First-principles data

PET-OMAD-S (machine-learned potential) gives ordered Cd0.5Zn0.5O (No. 156) (-2.25% biaxial strain in the (0001) plane, other dimensions held) (remark: without LO-TO splitting) a highest phonon wavenumber at q = 0 (without LO–TO splitting) of 571 1/cm.
MACE-MPA-0 (machine-learned potential) predicts that Fe2PdNi9 (No. 65) has a lowest optical phonon frequency at Γ (imaginary shown as negative) of 101.8 1/cm.
PET-MAD-S 1.6+D3(BJ) (machine-learned potential) gives In2GaAl3N6 (P31c) an aggregate compressional wave velocity VP of 7.685 km s⁻¹, a S-wave velocity of the polycrystalline material of 4.225 km s⁻¹ and a Debye temperature ΘD from the average sound velocity of 611.0 K.
MACE-MPA-0 (machine-learned potential) gives Hf2TiCN2 (No. 107) (+1% biaxial strain in the (001) plane, other dimensions held) a strain energy Es of 4.683 meV per atom and a mean in-plane stress (negative in compression) of 6.470 GPa.